DFT results

| compound | system | functional | remark | ε(+1/0) − E_VBM (monoclinic HfO₂) [eV] |
|---|---|---|---|---|
| oxygen vacancy with added NH near the interface of monoclinic HfO₂(001) on amorphous SiO₂ | 6.2 Å deep in a-SiO₂, measured from interface 1 | TASK | one site in one model; the same calculation in HSE06 missed its lab check | 0.13 |